PBE0-D3(BJ) predicts that the gas-phase reaction Mo(OtBu)6 → Mo(OH)(OtBu)5 + Me2C=CH2 has a magnitude of the imaginary frequency at the transition state of 544 cm-1, an internuclear distance of the partially broken C-H bond in the activated complex of 1.177 Å, an internuclear distance of the partially broken O-C bond in the activated complex of 2.625 Å and a R_TS(O-H) for bond formation of 1.650 Å.
PBE0-D3(BJ) gives the gas-phase reaction SiMe3(OEt) → SiHMe3 + MeCHO a magnitude of the imaginary frequency at the transition state of 492 cm-1, an internuclear distance of the partially broken C-H bond in the activated complex of 1.398 Å, an internuclear distance of the partially broken Si-O bond in the activated complex of 2.206 Å and a R_TS(Si-H) for bond formation of 1.622 Å.
PBE0-D3(BJ) predicts that the gas-phase reaction Ti(CH3)2Cp2 → Ti(CH2)Cp2 + CH4 has a magnitude of the imaginary frequency at the transition state of 1236 cm-1, a carbon-hydrogen distance in the activated complex (bond being broken) of 1.578 Å, a titanium-carbon distance in the activated complex (bond being broken) of 2.416 Å and a r(C···H) of the newly forming bond in the transition structure of 1.385 Å.
PBE0-D3(BJ) gives the gas-phase reaction Ta(NEt)(OiPr)3 → Ta(NEt)H(OiPr)2 + Me2CO a magnitude of the imaginary frequency at the transition state of 103 cm-1, an internuclear distance of the partially broken C-H bond in the activated complex of 2.152 Å, an internuclear distance of the partially broken Ta-O bond in the activated complex of 2.299 Å and a R_TS(Ta-H) for bond formation of 1.840 Å.
PBE0-D3(BJ) gives the gas-phase reaction Y(OMe)3 → YH(OMe)2 + HCHO a magnitude of the imaginary frequency at the transition state of 237 cm-1, an internuclear distance of the partially broken C-H bond in the activated complex of 2.772 Å, an internuclear distance of the partially broken Y-O bond in the activated complex of 2.388 Å and a R_TS(Y-H) for bond formation of 2.063 Å.
PBE0-D3(BJ) predicts that the gas-phase reaction SbH2(OMe) → SbH + MeOH has a magnitude of the imaginary frequency at the transition state of 1496 cm-1, an internuclear distance of the partially broken Sb-H bond in the activated complex of 1.815 Å, an internuclear distance of the partially broken Sb-O bond in the activated complex of 2.171 Å and a R_TS(O-H) for bond formation of 1.355 Å.
PBE0-D3(BJ) predicts that the gas-phase reaction VMe4 + H2O → VMe3(OH) + CH4 has a magnitude of the imaginary frequency at the transition state of 1127 cm-1, an internuclear distance of the partially broken O-H bond in the activated complex of 1.171 Å, an internuclear distance of the partially broken V-C bond in the activated complex of 2.242 Å, a R_TS(C-H) for bond formation of 1.428 Å and a R_TS(V-O) for bond formation of 2.026 Å.
PBE0-D3(BJ) gives the gas-phase reaction GaH2(tBu) → GaH3 + Me2C=CH2 a magnitude of the imaginary frequency at the transition state of 888 cm-1, an internuclear distance of the partially broken C-H bond in the activated complex of 1.653 Å, an internuclear distance of the partially broken Ga-C bond in the activated complex of 2.154 Å and a R_TS(Ga-H) for bond formation of 1.666 Å.
PBE0-D3(BJ) predicts that the gas-phase reaction Pb(OMe)4 → PbH(OMe)3 + HCHO has a magnitude of the imaginary frequency at the transition state of 800 cm-1, an internuclear distance of the partially broken C-H bond in the activated complex of 1.431 Å, an internuclear distance of the partially broken Pb-O bond in the activated complex of 2.509 Å and a R_TS(Pb-H) for bond formation of 1.981 Å.
PBE0-D3(BJ) predicts that the gas-phase reaction YMe3 + H2O → YMe2(OH) + CH4 has a magnitude of the imaginary frequency at the transition state of 298 cm-1, an internuclear distance of the partially broken O-H bond in the activated complex of 1.078 Å, an internuclear distance of the partially broken Y-C bond in the activated complex of 2.443 Å, a R_TS(C-H) for bond formation of 1.685 Å and a R_TS(Y-O) for bond formation of 2.275 Å.
PBE0-D3(BJ) gives the gas-phase reaction Cd(NEt2)2 → CdH(NEt2) + EtN=CHMe a magnitude of the imaginary frequency at the transition state of 842 cm-1, an internuclear distance of the partially broken C-H bond in the activated complex of 1.530 Å, an internuclear distance of the partially broken Cd-N bond in the activated complex of 2.292 Å and a R_TS(Cd-H) for bond formation of 1.875 Å.
PBE0-D3(BJ) predicts that the gas-phase reaction IrH(PF3)4 + NH3 → Ir(NH2)(PF3)4 + H2 has a magnitude of the imaginary frequency at the transition state of 698 cm-1, an internuclear distance of the partially broken N-H bond in the activated complex of 1.639 Å, an internuclear distance of the partially broken Ir-H bond in the activated complex of 1.793 Å, a H···H separation in the TS geometry for the nascent bond of 0.896 Å and a R_TS(Ir-N) for bond formation of 2.080 Å.
ωB97M-V predicts that the gas-phase reaction AlCl3 + H2O → AlCl2(OH) + HCl has a magnitude of the imaginary frequency at the transition state of 384 cm-1, an internuclear distance of the partially broken O-H bond in the activated complex of 1.550 Å, an internuclear distance of the partially broken Al-Cl bond in the activated complex of 2.433 Å, a R_TS(Cl-H) for bond formation of 1.381 Å and a R_TS(Al-O) for bond formation of 1.753 Å.
PBE0-D3(BJ) gives the gas-phase reaction SnH3(tBu) → SnH4 + Me2C=CH2 a magnitude of the imaginary frequency at the transition state of 1130 cm-1, an internuclear distance of the partially broken C-H bond in the activated complex of 1.727 Å, an internuclear distance of the partially broken Sn-C bond in the activated complex of 2.430 Å and a R_TS(Sn-H) for bond formation of 1.955 Å.
PBE0-D3(BJ) gives the gas-phase reaction SnCl3(NEtMe) → SnCl3(NHMe) + C2H4 a magnitude of the imaginary frequency at the transition state of 1248 cm-1, an internuclear distance of the partially broken C-H bond in the activated complex of 1.671 Å, an internuclear distance of the partially broken N-C bond in the activated complex of 1.538 Å and a R_TS(N-H) for bond formation of 1.158 Å.
PBE0-D3(BJ) gives the gas-phase reaction Al(N(CH3)2)2(hfac) → Al(CH3NCH2)(hfac) + HN(CH3)2 (hfac: hexafluoroacetylacetonate) a magnitude of the imaginary frequency at the transition state of 1141 cm-1, a carbon-hydrogen distance in the activated complex (bond being broken) of 1.65 Å, an aluminum-nitrogen distance in the activated complex (bond being broken) of 1.912 Å and a r(N···H) of the newly forming bond in the transition structure of 1.205 Å.